DFT (r2SCAN) run on HfPdNiAl [P-3m1, No. 164], neutral Al self-interstitial, 32-atom supercell finished: density of states within about 0.4 eV of the Fermi level = 0.467 states/eV per atom
DFT (LDA) run on YSc2InN4 [C2/m, No. 12] finished: mean electron effective mass = 0.43 m_e
DFT (r2SCAN) run on C15 TiCo2 [Fd-3m, No. 227], Cr dopant on a Co site, 25% Cr-doped finished: lattice constant a = 6.643 Å, mean distance from the doped site to its 6 nearest neighbours = 2.305 Å, change in volume per atom = 2.757 %
DFT-PBEsol run on YScIn2N4 [Cmmm, No. 65] finished: density of states within about 0.4 eV of the Fermi level = 0.084 states/eV per atom
hybrid DFT (HSE06) run on Zn2SiO4 phase II, Fe dopant on a Zn site, 1 out of 12 finished: substitution energy = 0.0 eV
hybrid DFT (HSE06) run on Au5Cu3 (110) surface [P4/mmm, No. 123], film thickness 6.0 Å (remark: doubtful: it includes the strain energy of another functional's geometry) finished: surface energy = 1.1 J/m2
DFT-PBEsol run on Pt5AlSi [P4/mmm], neutral Si vacancy, 28-atom cell, from the pure elements finished: formation energy = 4.6 eV
DFT-PBEsol run on NiTaO4 (110) surface [I41md, No. 109], film thickness 7.0 Å finished: surface energy = 1.0 J/m2